Computed values

With r2SCAN ΔSCF on r2SCAN+rVV10 geometries, we obtain for an O atom (in C6H15O3Si; bonded to C and Si; accepting an H bond from O; one of 2 alike) of the adsorbed product of the step O-H* + Si(OEt)4 → O-Si(OEt)3* + EtOH on amorphous InGaZnO4 with 6.9 OH groups/nm² (coverage 0.86 per nm²) (remark: its lab check passed, but had no case like this; one small patch, and a learned potential made the glass; the surface is metastable, as it has a lower form; the product may have lower forms) an O 1s binding energy (referenced to the vacuum level of the adsorbate-free surface, calibrated to one measured line) of 537.13 eV, a ΔBE(O 1s) vs. the substrate peak of 2.58 eV, an initial-state contribution to the O 1s core-level shift relative to the substrate peak of 0.85 eV and a final-state (screening) contribution to the O 1s binding energy shift from the substrate line of 1.73 eV.